First-principles data

Q: What does DFT-PBEsol give for tetragonal ZrTi₂N₂O (I4mm)?
A: The density of states within about 0.2 eV of the Fermi energy is 0.517 states/eV per atom, the polycrystalline shear modulus in the Voigt-Reuss-Hill approximation is 137.7 GPa, the modulus of elasticity (Hill average) is 349.9 GPa, the elastic stiffness constant C11 is 441.1 GPa, the elastic stiffness constant C12 is 224.7 GPa and the elastic stiffness constant C13 is 109.6 GPa.